With HSE, we obtain for Ni10SiGe (P-1) (remark: doubtful) an energy of mixing from Ni5Si and Ni5Ge in the C2/m structure of 0.012 meV/atom.